DFT-r2SCAN predicts that ZrGeTe (P4/nmm) has an interband ε2 (0.5 eV) of 36, an interband ε2 (0.75 eV) of 9.7, an interband ε2 (1 eV) of 5.7, an interband ε2 (1.25 eV) of 7.3, an interband ε2 (1.5 eV) of 7.5 and an interband ε2 (2 eV) of 9.3.
DFT-r2SCAN gives Ba$_5$Er$_2$Al$_2$ZrO$_{13}$ (P6$_3$/mmc, #194) (remark: 4f levels left out) a gap slope with pressure of 8.8 meV/GPa, a calculated gap slope with log volume of -1.00 eV, a calculated least direct gap slope with log volume of -1.00 eV and a hydrostatic bulk modulus of 114 GPa.
DFT-r2SCAN gives LiIrAl$_2$ (Fm-3m, #225) a wavelength (dip in reflectance) of 520 nm and a reflectance (dip in reflectance) of 34 %.
DFT-HSE06 predicts that Rb2ZnCl2F2 (I4/mmm) has a calculated least direct gap of 6.01 eV and a calculated band gap with spin-orbit coupling of 5.90 eV.